Calculated properties

1. one Cr atom on free-standing monolayer 1T-TiS2 with two S vacancies, one in each face and as close as they can be: HSE06+rVV10 on r2SCAN+rVV10 geometries (remark: the same calculation in r2SCAN+rVV10 missed its lab check; includes a lasting relaxation of the sheet; the empty opening is metastable) energy at the top of the pass-through barrier, relative to the atom far from the sheet -1.39 eV, ΔETS for passing through the sheet (ref. adatom on pristine sheet) 1.34 eV
2. single Ga atom on S-deficient freestanding monolayer 1T-SnS2, with a closest pair of S atoms removed from the top and bottom surfaces: r2SCAN+rVV10 (remark: this method missed its lab check; may not be converged) energy at the top of the pass-through barrier, relative to the atom far from the sheet -1.70 eV, formation energy of the pass-through transition state, referenced to bulk Ga 1.33 eV, ΔETS for passing through the sheet (ref. adatom on pristine sheet) 0.55 eV
3. one Mo atom on free-standing monolayer h-BN with a four-atom hole (one N and its three neighbours) whose 6 rim atoms each carry one H: HSE06+rVV10 on r2SCAN+rVV10 geometries (remark: the same calculation in r2SCAN+rVV10 missed its lab check) energy at the top of the pass-through barrier, relative to the atom far from the sheet 1.62 eV, ΔETS for passing through the sheet (ref. adatom on pristine sheet) 1.85 eV